{"compound": "BaHgO2", "space_group": "Pnnm, #58", "method": "HSEsol", "magnetic moment per atom [μ_B/atom]": 0.00}
{"compound": "RhTe", "space_group": "P63/mmc", "method": "r2SCAN+D4", "calculated density [g cm⁻³]": 9.69, "DOS at EF [per eV per atom]": 0.57}
{"compound": "NaCdSb", "space_group": "Pnma, #62", "method": "HSEsol", "formation enthalpy [eV per atom]": -0.40}
{"compound": "NiTi2S4", "space_group": "Fd-3m", "method": "DFT-PBEsol", "formation enthalpy [eV per atom]": -1.24}
{"compound": "K2LiAlN2", "space_group": "Ibam, #72", "method": "DFT-r2SCAN", "calculated density [g cm⁻³]": 2.68, "energy relative to competing phases [meV per atom]": 162, "crystal binding energy relative to isolated atoms [eV per atom]": 3.30}
{"compound": "CsCr(CO3)2", "space_group": "R-3, #148", "method": "r2SCAN+U", "remark": "the magnetic order is undecided", "magnetic moment per atom [μ_B/atom]": 0.30}
{"compound": "Tl2TiCl6", "space_group": "Fm-3m", "method": "r2SCAN+rVV10", "calculated density [g cm⁻³]": 4.86, "energy relative to competing phases [meV per atom]": -81, "crystal binding energy relative to isolated atoms [eV per atom]": 3.62}
{"compound": "RbKNiP2", "space_group": "Cmcm, #63", "method": "DFT-HSE06", "calculated band-gap energy [eV]": 1.95}
{"compound": "Na3AlAs2", "space_group": "Ibam, #72", "method": "r2SCAN+rVV10", "magnetic moment per atom [μ_B/atom]": 0.00}
{"compound": "Mn2Co2Ga", "space_group": "R-3m", "method": "DFT-r2SCAN", "maximum local magnetic moment [μ_B]": 3.32, "μ_0M_s [T]": 0.00, "magnitude of the spin polarization at the Fermi level [%]": 0.0, "lowest energy among non-FM spin configurations, referenced to FM [meV per magnetic atom]": -10}
{"compound": "KBe4As3", "space_group": "R-3m", "system": "no spin", "method": "DFT-r2SCAN", "calculated band-gap energy [eV]": 0.82}
{"compound": "LiTl2CoCl6", "space_group": "Fm-3m, #225", "method": "r2SCAN+rVV10", "calculated band-gap energy [eV]": 1.33}
{"compound": "Sc3Ta5V16", "space_group": "P-43m", "system": "no spin", "method": "DFT-r2SCAN", "formation enthalpy [eV per atom]": 0.08}
{"compound": "TaW2", "space_group": "Fmmm, #69", "method": "DFT-r2SCAN", "cell volume per atom [Å³/atom]": 16.5}
{"compound": "Sr2Co2O5", "space_group": "Pmc21, #26", "method": "DFT-HSE06", "magnetic moment per atom [μ_B/atom]": 0.00}
{"compound": "Li3Ag4F5", "space_group": "P-3m1", "method": "DFT-r2SCAN", "cell volume per atom [Å³/atom]": 11.4}